Calculated properties

Cr1 Nb1 O4 in I4₁md, temperature: 600 by r2SCAN+U → r2SCAN+U BTE 4ph share of heat-carrying phonon scattering at T = 600 K 14.7 %, Λ50 (r2SCAN+U phonon BTE, 600 K) 13.3 nm